DFT results

HfZrTi2VN5 in Imm2 by SevenNet-l3i5 (machine-learned potential) => bulk elastic modulus 262 GPa
Be2LaScO5 in Cc by SevenNet-l3i5 (machine-learned potential) => bulk elastic modulus 93 GPa
AgFeAs in P4/nmm by MACE-MPA-0 (machine-learned potential) => bulk elastic modulus 110 GPa
MgTaVO6 in Amm2 by r2SCAN => bulk elastic modulus 65 GPa
Mg3Sn in Cmmm by PBEsol => bulk elastic modulus 46 GPa
TiMoSi2 in P-6m2 by PBEsol => bulk elastic modulus 174 GPa
AlIn3Sb3N in R3m by MACE-MPA-0 (machine-learned potential) => bulk elastic modulus 51 GPa
GaP (gallium monophosphide) by PBEsol (remark: doubtful) => bulk elastic modulus 80 GPa [expt.: bulk modulus 89 GPa (cubic)]